Simulation summary

Ba2TiSnSe6 (Fm-3m)
functional: HSE
volume: 27.6 Å³/atom

orthorhombic GaIrRuCa₂Si (Pmm2, No. 25), shear strain of +2.25% between the [010] and [100] directions
functional: HSE
calculated band gap: 0.00 eV

LaRh2Si2P (I4/mmm)
functional: HSE
volume: 19.0 Å³/atom

cubic V₂Nb (Fd3̄m, No. 227)
functional: SevenNet-l3i5 (machine-learned potential)
shear modulus (Hill average): 32.23 GPa
Young's modulus (Hill average): 91.69 GPa
elastic constant C11: 233.4 GPa
elastic constant C12: 178.9 GPa
elastic constant C44: 36.07 GPa
Poisson's ratio (Hill average): 0.422

trigonal BaNa₂O₂ (P3̄m1, No. 164)
functional: r²SCAN
mean lattice thermal conductivity at 300 K: 3.208 W/(m K)
lattice thermal conductivity across the c axis at 300 K: 3.493 W/(m K)
lattice thermal conductivity along the c axis at 300 K: 2.638 W/(m K)
mean lattice thermal conductivity at 300 K with a single isotope of each element: 3.213 W/(m K)

monoclinic ordered Mg₀.₂₅Cd₀.₂₅Zn₀.₅Se₀.₂₅S₀.₇₅ (Cm, No. 8)
functional: GGA-PBEsol
electron effective mass: 0.16 m_e

monoclinic Ga₂Al₄N₃P₃ (Cm, No. 8)
functional: BEEF-vdW
formation energy: -0.51 eV/atom

trigonal Zn₂LaBaGe₂ (P3̄m1, No. 164)
functional: GGA-PBEsol
calculated band gap: 0.00 eV

orthorhombic Ba₂GeS₄ (Ama2, No. 40), lattice fixed to that of Ba₂SiS₄
functional: DD-r2SCANH
calculated band gap: 4.43 eV

monoclinic InCd₂LiTe₃Se (Cm, No. 8)
functional: r²SCAN
formation energy: -0.73 eV/atom

trigonal In₂Mg₂Se₃Te₂ (P3̄m1, No. 164)
functional: r2SCAN+D3(BJ)
calculated smallest direct gap: 1.865 eV

HfAgInSn (Pmmm)
functional: r2SCAN+SOC
density of states within about 0.2 eV of the Fermi level: 0.378 states/eV per atom
mean Fermi velocity: 6.577 10⁵ m/s

monoclinic NiK₂F₂Br₂ (C2/m, No. 12)
functional: HSE
remark: doubtful: two programs disagree under PBEsol
calculated band gap: 4.06 eV

Mg4ZnSe5 (R3m), at 3 GPa
functional: HISS
volume: 24.2 Å³/atom

TlCu3S2 (P-3m1)
functional: HLE16
electron effective mass: 0.44 m_e

tetragonal Hg₂SrGe₂ (I4/mmm, No. 139)
functional: r²SCAN
remark: without LO-TO splitting
highest zone-center phonon: 137 cm-1